| compound | space group | case | functional | remark | conduction band minimum below the vacuum level [eV] |
|---|---|---|---|---|---|
| Hf2Ru3Sb2 | R3m | (10-11) surface, ending in Hf over Ru, Sb, Ru, Hf and Ru, from the bulk band edges | DFT-r2SCAN | - | 2.47 |
| cubic ordered In1.5Ga0.5O3(110) surface | Ia-3, no. 206 | top layer InO2, then Ga2O2, from the bulk band edges | DFT-r2SCAN | - | 4.94 |
| Cd2ZnO3 | Imm2 | (010) surface, ending in Cd over O, from the bulk band edges | DFT-r2SCAN | - | 5.48 |
| monoclinic InTa3O9(102) surface | P21/m, no. 11 | top layer 2 O, then O, from the bulk band edges | DFT-HSE06 | - | 3.66 |
| MoTe2O7 | P21/c | (010) surface, ending in O over O, Te, O and MoO, from the bulk band edges | DFT-HSE06 | - | 4.52 |
| tetragonal Zr2Ni2InSb(112) surface | I-42d, no. 122 | top layer InSb, then 2 Ni, from the bulk band edges | DFT-r2SCAN | - | 4.19 |
| monoclinic Ba8Ni6N7(11-1) surface | C2/c, no. 15 | top layer half a plane of Ba, then BaNi and N, from the bulk band edges | DFT-HSE06 | - | 2.04 |
| hexagonal Y3CuSnS7(11-20) surface | P63, no. 173 | top layer Y, then Y and 2 S, from the bulk band edges | DFT-r2SCAN | - | 2.51 |
| MoO2(NO3)2 | P21/c | (001) surface, ending in O over N, from the bulk band edges | DFT-HSE06 | - | 5.12 |
| tetragonal CuCd2InS4(110) surface | I-42m, no. 121 | top layer S, then 2 Cd, from the bulk band edges | DFT-r2SCAN | - | 4.77 |
| C20H44Li2N4 | P-1 | (100) surface, ending in H (out of 3 H) over 2 H (out of 3 H) and CH, from the bulk band edges | DFT-HSE06 | - | -0.24 |
| monoclinic Mn2Sn3O8(100) surface | C2/m, no. 12 | top layer Mn, then 2 O, from the bulk band edges | r2SCAN+U | - | 3.87 |
| YBiO4 | P2/c | (001) surface, ending in half a plane of O over half a plane of O, O and YBi, from the bulk band edges | DFT-HSE06 | - | 6.57 |
| triclinic copper(II) triflate(100) surface | P-1, no. 2 | top layer CS, then OF, from the bulk band edges | r2SCAN+rVV10 | - | 5.44 |
| triclinic La5Gd3O12(01-1) surface | P1, no. 1 | top layer O, then La2GdO3, from the bulk band edges | DFT-r2SCAN | - | 0.70 |
| monoclinic Sr2TmTaO6(010) surface | P21/c, no. 14 | top layer O, then O and SrO, from the bulk band edges | DFT-r2SCAN | 4f levels left out | 2.08 |